Computed values

We ran DFT (r2SCAN) on Ba2Pt8Ge [Amm2, No. 38] and found that its average Bader volume per Ba atom is 22.3 Å3, its average Bader volume per Pt atom is 20.0 Å3 and its average Bader volume per Ge atom is 13.9 Å3. When Sc6Ga2CO [P4/mmm] is calculated with DFT (r2SCAN), the average Bader volume per Sc atom is 12.0 Å3, the average Bader volume per Ga atom is 34.9 Å3, the average Bader volume per C atom is 16.8 Å3 and the average Bader volume per O atom is 12.1 Å3. We ran DFT (r2SCAN) on La2Mg3Ru2 [C2/m, No. 12] and found that its average Bader volume per La atom is 24.5 Å3, its average Bader volume per Mg atom is 13.0 Å3 and its average Bader volume per Ru atom is 38.5 Å3. We ran r2SCAN+rVV10 on C7H6BrN5 [P-1, No. 2] and found that its average Bader volume per C atom is 9.4 Å3, its average Bader volume per H atom is 6.2 Å3, its average Bader volume per N atom is 13.3 Å3 and its average Bader volume per Br atom is 35.3 Å3. When TiNb2C2 [C2/c, No. 15] is calculated with DFT (r2SCAN), the average Bader volume per Ti atom is 9.9 Å3, the average Bader volume per Nb atom is 15.1 Å3 and the average Bader volume per C atom is 12.2 Å3. When Y2MoRu5B2 [P4/mbm, No. 127] is calculated with DFT (r2SCAN), the average Bader volume per Y atom is 12.8 Å3, the average Bader volume per Mo atom is 14.6 Å3, the average Bader volume per Ru atom is 17.0 Å3 and the average Bader volume per B atom is 8.4 Å3. When manganese(III) sulfate (Mn2(SO4)3) [R-3, No. 148] is calculated with r2SCAN+U, the average Bader volume per Mn atom is 8.4 Å3, the average Bader volume per S atom is 3.5 Å3 and the average Bader volume per O atom is 15.1 Å3. When La4Mg3Sn [R-3m, No. 166] is calculated with DFT (r2SCAN), the average Bader volume per La atom is 30.2 Å3, the average Bader volume per Mg atom is 28.5 Å3 and the average Bader volume per Sn atom is 43.8 Å3. When La2Cu3Si [Fmmm, No. 69] is calculated with DFT (r2SCAN), the average Bader volume per La atom is 22.7 Å3, the average Bader volume per Cu atom is 19.4 Å3 and the average Bader volume per Si atom is 23.8 Å3. We ran r2SCAN+U on CoCr3P6Te2O24 [P1, No. 1] and found that its average Bader volume per Co atom is 9.9 Å3, its average Bader volume per Cr atom is 7.7 Å3, its average Bader volume per P atom is 2.9 Å3, its average Bader volume per Te atom is 20.0 Å3 and its average Bader volume per O atom is 15.0 Å3. We ran DFT (r2SCAN) on Ca4CuAl3 [Pmm2, No. 25] and found that its average Bader volume per Ca atom is 16.8 Å3, its average Bader volume per Cu atom is 37.2 Å3 and its average Bader volume per Al atom is 37.4 Å3. When ScTa2Fe3 [P4/mmm] is calculated with DFT (r2SCAN), the average Bader volume per Sc atom is 10.9 Å3, the average Bader volume per Ta atom is 14.6 Å3 and the average Bader volume per Fe atom is 16.0 Å3.